With rev-vdW-DF2, we obtain for SiMe2Cl2 adsorbed on Ir(111), with a quarter layer of O in fcc hollows (2×2) (coverage 0.98 per nm², intact) (remark: at best metastable, as a reacted form is lower in r2SCAN+rVV10) a shortest bond from adsorbate Cl to surface Ir of 2.59 Å.